Computed values

According to r2SCAN, F at the Σ11 (113)[1-10] symmetric tilt grain boundary in bcc Mo (substituting on the most compressed Mo site, one solute atom per 0.99 nm²) (remark: this method missed its lab check; the solute relaxes over 1 Å off that site) has a segregation energy ΔE$_{seg}$ from a bulk Mo substitutional site (negative if bound) of -2.11 eV.